Simulation summary

Calculations on As on N's site in beta-Si3N4 in P63/m (on the N site with 3 Si neighbours at a mean 1.74 Å, net spin 1 μB at charge -1 and 0 μB at charge -2, in a metastable form at charge -1) with HSE06 hybrid DFT (remark: one charge is never the lowest (negative U); such energies were too low in their lab check) yield a vertical PL energy, conduction band electron captured by the defect at q = -1 of 1.22 eV, a vertical defect-to-conduction-band transition energy, initial charge -2 of 3.05 eV, a vertical emission energy for radiative hole capture at charge state -2 of 2.72 eV and a vertical absorption energy for exciting a valence band electron to the defect at charge -1 of 4.54 eV.
With HSE06 hybrid DFT, we obtain for Hg on the Si site in alpha-quartz silica in P3221, no. 154 (net spin 1 μB at charge -1 and 0 μB at charge -2, in a metastable form at charge -2) (remark: such energies were too low in their lab check) a vertical PL energy, conduction band electron captured by the defect at q = -1 of 2.99 eV, a vertical defect-to-conduction-band transition energy, initial charge -2 of 4.77 eV, a vertical emission energy for radiative hole capture at charge state -2 of 3.05 eV and a vertical absorption energy for exciting a valence band electron to the defect at charge -1 of 4.83 eV.
Calculations on Br on the O site in monoclinic hafnium oxide in P21/c, no. 14 (on the O site with 3 Hf neighbours at a mean 2.08 Å, net spin 1 μB at charge +2 and 0 μB at charge +1) with DD-r²SCAN (remark: it has rearranged away from the named sites; one charge is never the lowest (negative U); such values missed their lab check) yield a vertical PL energy, conduction band electron captured by the defect at q = +2 of 4.04 eV.
With HISS, we obtain for the H interstitial in monoclinic zirconia (net spin 0 μB at charge +1 and 1 μB at charge 0) (remark: one charge is never the lowest (negative U); the host also self-traps holes; such values missed their lab check) a vertical emission energy for radiative hole capture at charge state 0 of 4.79 eV.
With HISS, we obtain for a C monovacancy adjacent to Cl on the C site in 4H-silicon carbide in P63mc, no. 186 (on the quasi-cubic site of C and the quasi-cubic site of C, net spin 0 μB at charge +3 and 1 μB at charge +2, in a metastable form at charge +3) (remark: such values missed their lab check) a vertical PL energy, conduction band electron captured by the defect at q = +3 of 1.72 eV, a vertical defect-to-conduction-band transition energy, initial charge +2 of 3.05 eV, a vertical emission energy for radiative hole capture at charge state +2 of 0.63 eV and a vertical absorption energy for exciting a valence band electron to the defect at charge +3 of 1.96 eV.
With DD-r²SCAN, we obtain for Cu on the In site in bixbyite indium oxide (on the In site with 6 O neighbours at a mean 2.18 Å, net spin 2 μB at charge 0 and 1 μB at charge -1, in a metastable form at charge -1) (remark: such values missed their lab check) a vertical PL energy, conduction band electron captured by the defect at q = 0 of 0.29 eV and a vertical defect-to-conduction-band transition energy, initial charge -1 of 2.28 eV.
Calculations on Zn on the Al site in aluminum nitride (net spin 1 μB at charge 0 and 0 μB at charge -1) with r2SCAN meta-GGA (remark: such energies were too low in their lab check) yield a vertical PL energy, conduction band electron captured by the defect at q = 0 of 3.84 eV, a vertical defect-to-conduction-band transition energy, initial charge -1 of 4.77 eV, a vertical emission energy for radiative hole capture at charge state -1 of 0.14 eV and a vertical absorption energy for exciting a valence band electron to the defect at charge 0 of 1.07 eV.
With DD-r²SCAN, we obtain for Mn on Ga's site in beta-Ga2O3 in C2/m (on the Ga site with 6 O neighbours at a mean 2.00 Å, net spin 4 μB at charge 0 and 5 μB at charge -1) (remark: the host also self-traps holes; such values missed their lab check) a vertical emission energy for radiative hole capture at charge state -1 of 2.38 eV and a vertical absorption energy for exciting a valence band electron to the defect at charge 0 of 5.37 eV.